Simulation summary

When Sc4MgIr2Zn (space group R-3m) is calculated with r2SCAN meta-GGA, the computed band gap with spin-orbit coupling is 0.00 eV.